Computed values

HfO2:(Sc,P) in the polar Pca2₁ phase, on 6.25% and 6.25% of cation sites respectively, fully relaxed, single Hf28Sc2P2O64 SQS by r²SCAN+rVV10 -> mean Born charge of scandium 4.00 e, mean Born charge of hafnium 5.18 e, mean Born charge of phosphorus 4.43 e, mean Born charge of oxygen -2.53 e
tetragonal HfO2:Sc,Mo (P42/nmc, 6.25% Sc and 3.12% Mo relative to all cations), fully relaxed, single Hf29Sc2MoO64 SQS by r²SCAN+rVV10 -> mean Born charge of scandium 4.03 e, mean Born charge of hafnium 5.29 e, mean Born charge of molybdenum 5.83 e, mean Born charge of oxygen -2.62 e